Formula & Symmetry & Case & Functional & Vibrational energy ħω of He in the fixed host (lowest of three modes) [meV] & Vibrational energy ħω of He in the fixed host (middle of three modes) [meV] & Vibrational energy ħω of He in the fixed host (highest of three modes) [meV] \\
\hline
Al$_3$Ni$_2$ & #164 & He bound to the Al vacancy, the lowest of the inequivalent Al sites, He next to 5 Ni and 3 Al & r²SCAN & 37 & 37 & 40 \\